{"formula": "CrBe2", "sg": "P63/mmc", "measured": "density 4.34 g/cm³ (X-ray density)", "xc": "r2SCAN", "ρ_calc [g/cc]": 4.09, "signed distance to the hull of all other phases (positive above) [meV atom⁻¹]": 12, "crystal binding energy relative to isolated atoms [eV atom⁻¹]": 3.96}
{"formula": "NaCaBe2F7", "sg": "P-1", "xc": "r2SCAN0", "volume per atom [A^3/atom]": 11.3}
{"formula": "NaLi2AlH6", "sg": "P-3", "xc": "PBEsol", "calculated lowest direct bandgap [eV]": 3.42}
{"formula": "Ta6OsSi2", "sg": "C2/c", "xc": "PBE", "net magnetic moment μ [μ_B/atom]": 0.00}
{"formula": "Ac2Au2In", "sg": "P4/mbm", "xc": "r2SCAN", "heat of formation [eV atom⁻¹]": -0.87}
{"formula": "GeHCl3", "sg": "Pnma", "case": "start: r²SCAN", "xc": "GW (G₀W₀@r2SCAN)", "calculated bandgap [eV]": 8.19}
{"formula": "Ni3Zr4S8", "sg": "Cm", "xc": "r2SCAN", "bulk elastic modulus [GPa]": 97}
{"formula": "Tl2MnI4", "sg": "Cmmm", "xc": "r2SCAN+U+rVV10", "maximum atomic magnetic moment μ_max [Bohr magnetons]": 4.65, "saturation magnetization [T]": 0.00, "energy of the lowest non-ferromagnetic order relative to the ferromagnetic state [meV per magnetic atom]": -1}
{"formula": "Ti2Cd4O", "sg": "P-3m1", "xc": "r2SCAN", "volume per atom [A^3/atom]": 16.9}
{"formula": "ClF5", "sg": "I4", "xc": "r2SCAN", "net magnetic moment μ [μ_B/atom]": 0.00}
{"formula": "TlBiSe2", "sg": "R-3m", "xc": "r2SCAN+rVV10", "modulus of rigidity [GPa]": 23, "Young's modulus E [GPa]": 58}
{"formula": "CsGaBr3", "sg": "R-3m", "xc": "rev-vdW-DF2", "volume per atom [A^3/atom]": 38.4}
{"formula": "Na2PoI6", "sg": "P-31m", "xc": "r2SCAN+rVV10", "volume per atom [A^3/atom]": 39.3}
{"formula": "half-Heusler LiMgSb", "sg": "F-43m", "xc": "r2SCAN", "volume per atom [A^3/atom]": 24.3}
{"formula": "Na4FeO2F3", "sg": "P3m1", "xc": "r2SCAN+U", "maximum atomic magnetic moment μ_max [Bohr magnetons]": 4.04, "saturation magnetization [T]": 0.00, "energy of the lowest non-ferromagnetic order relative to the ferromagnetic state [meV per magnetic atom]": -1}
{"formula": "CsSn2BrCl4", "sg": "I4/mcm", "xc": "r2SCAN+rVV10", "net magnetic moment μ [μ_B/atom]": 0.00}